1. BaPtZnIn2 [P4/nmm]: DFT-r2SCAN CIELAB lightness 84, redness (a*) -4, yellowness (b*) 13, chroma C* 14
2. Ga₃IrMg₂ [P6₃/mmc]: DFT-r2SCAN CIELAB lightness 76, redness (a*) 0.00, yellowness (b*) 0.00, chroma C* 0.00
3. Sn₄PtSr [Cmcm]: DFT-r2SCAN CIELAB lightness 84, redness (a*) 2, yellowness (b*) 2, chroma C* 3
4. Zn₂Pd₂Ca [I4/mmm]: DFT-r2SCAN CIELAB lightness 85, redness (a*) 0.00, yellowness (b*) 10, chroma C* 10